## TaWO4 in I41md
PET-OMat-S (machine-learned potential) results
remark: doubtful: it relaxed to a cell whose proportions differ from the given one's by over 8%
G_Hill: 76.20 GPa
isotropic Young's modulus in the Voigt–Reuss–Hill (VRH) scheme: 202.9 GPa
elastic tensor component C11: 424.6 GPa
elastic tensor component C12: 20.69 GPa
elastic tensor component C13: 146.9 GPa
elastic tensor component C33: 329.5 GPa

## Co2CrVO6 in C2
PBE+U results
maximum local spin moment: 2.880 Bohr magnetons

## Cr4Mn4Ge7 in I4/mmm
DFT-PBE results
cell parameter a: 12.95 Å
length of lattice vector c: 5.066 Å

## KLaZr2O6 in Amm2
HSE06@PBE results
calculated band-gap energy: 5.24 eV

## TaWMo2 in P2/m, +1% biaxial strain in the (001) plane
RPBE results
average DOS within approximately ±0.2 eV of the Fermi level: 0.426 states/eV per atom
mean magnitude of the group velocity on the Fermi surface: 7.146 10⁵ m/s
strain-induced change in total energy: 4.286 meV per atom
average in-plane normal stress (+ tensile, − compressive): 3.897 GPa

## RuPdZnPb in P4mm, (001) in-plane biaxial strain of +1.6%, no out-of-plane cell relaxation
DFT-PBEsol results
average nearest-neighbour interatomic distance: 2.734 Å
smallest first-neighbour distance of palladium: 2.715 Å
largest Pd–ligand distance in the first coordination shell: 3.348 Å

## WMo3S3Se5 in P3m1, -1.5% biaxial strain in the (0001) plane
PBE+D3(BJ) results
(0001) out-of-plane strain: 0.560 %

## Pb2HfTiO6 in P4mm
PBEsol+U results
calculated band-gap energy: 2.11 eV

## CdHgTe2 in P3m1, biaxially strained by -1% in the (0001) plane
Stillinger-Weber (force field) results
strain-induced change in total energy: 1.577 meV per atom
average in-plane normal stress (+ tensile, − compressive): -0.760 GPa

## SnSe2 (tin diselenide), nanosheet, +1.5% in-plane biaxial strain
PET-OMAD-S (machine-learned potential) results
remark: without LO-TO splitting
highest optical phonon frequency at Γ: 249 cm^-1

## La2TeI2, nanosheet
PBE+D3 results
work function φ: 3.74 eV

## SrGeAs2 in P3m1
DFT-PBE results
average DOS within approximately ±0.2 eV of the Fermi level: 0.590 states/eV per atom
mean magnitude of the group velocity on the Fermi surface: 1.931 10⁵ m/s

## Hf3TaSe7Te in P3m1, +3% uniaxial strain along [0001], other dimensions held
rVV10 results
average nearest-neighbour interatomic distance: 2.709 Å
smallest first-neighbour distance of selenium: 2.673 Å
largest Se–ligand distance in the first coordination shell: 2.702 Å

## Hf2ZrNbO8 in P-4m2
DFT-PBEsol results
ρ_calc: 8.621 g/cc
average nearest-neighbour interatomic distance: 2.057 Å
cell parameter a: 3.556 Å
length of lattice vector c: 10.19 Å
mean distance d_avg of the 4 nearest atoms from the Nb site: 2.039 Å

## Ru3Ni in P-6m2, +3% biaxial strain in the (0001) plane
DFT-r2SCAN results
average DOS within approximately ±0.2 eV of the Fermi level: 0.955 states/eV per atom
mean magnitude of the group velocity on the Fermi surface: 4.199 10⁵ m/s
strain-induced change in total energy: 40.67 meV per atom
average in-plane normal stress (+ tensile, − compressive): 15.59 GPa

## RuO2 (ruthenium dioxide) in P42/mnm
AM05 results
average DOS within approximately ±0.2 eV of the Fermi level: 0.565 states/eV per atom

## Ga2Sb2S3Te3, nanosheet
SCAN results
remark: doubtful
electron affinity: 4.50 eV

## NbTeF2 in P4/mmm, biaxially strained by +2.4% in the (001) plane
DFT-PBEsol results
softest optical mode frequency at q = 0 (negative if unstable): 69.35 cm^-1

## LiBiSe2 in P4mm
MACE-MPA-0+D3(BJ) (machine-learned potential) results
E_f: -0.72 eV/atom

## Si4GeSn3 in Cm, (001) in-plane biaxial strain of +2.4%, no out-of-plane cell relaxation
DFT-r2SCAN results
calculated band-gap energy: 0.00 eV

## KNi2PBr in I4mm, under 1 GPa
DFT-PBE results
average DOS within approximately ±0.2 eV of the Fermi level: 0.701 states/eV per atom

## Te3MoO12 in P4, fixed W3MoO12 cell
DFT-r2SCAN results
remark: doubtful
reciprocal of the direction-averaged inverse hole effective mass: 1.904 mₑ

## NbNiSi in F-43m, biaxially strained by -1.5% in the (111) plane
DFT-PBEsol results
average DOS within approximately ±0.2 eV of the Fermi level: 0.920 states/eV per atom
mean magnitude of the group velocity on the Fermi surface: 3.136 10⁵ m/s
strain-induced change in total energy: 6.404 meV per atom
average in-plane normal stress (+ tensile, − compressive): -4.548 GPa

## EuZnCl4 in Pnna
PBE+U results
E_f: -2.22 eV/atom

## HfZrSe4 in Pmmn
HSE06@PBE results
calculated Eg^dir: 1.147 eV

## pyrochlore Lu2Zr2O7 in Fd-3m
r²SCAN+rVV10 results
E_f: -3.77 eV/atom

## NiCuIn3 in P3m1
DFT-PBE results
volume per atom: 19.0 A^3/atom

## Cd2SeTe in R-3m, under uniaxial strain of -1.2% in the [0001] direction
revPBE+D3(BJ) results
average DOS within approximately ±0.2 eV of the Fermi level: 0.311 states/eV per atom
mean magnitude of the group velocity on the Fermi surface: 4.404 10⁵ m/s
strain-induced change in total energy: 0.719 meV per atom
uniaxial tensile stress (negative in compression): -0.691 GPa

## BaAlSiH in P3m1, biaxially strained by +1% in the (10-10) plane
PET-OMAD-S+D3(BJ) (machine-learned potential) results
softest optical mode frequency at q = 0 (negative if unstable): 148.8 cm^-1

## LiInPI in R3m
GLLB-SC results
remark: doubtful
reciprocal of the direction-averaged inverse hole effective mass: 0.405 mₑ

## TiS2 in P-3m1
LDA+SOC results
average DOS within approximately ±0.2 eV of the Fermi level: 0.207 states/eV per atom
mean magnitude of the group velocity on the Fermi surface: 3.540 10⁵ m/s

## K2Zn3N2Te in P6/mmm, at 1 GPa
DFT (LDA) results
remark: doubtful
length of lattice vector c: 5.666 Å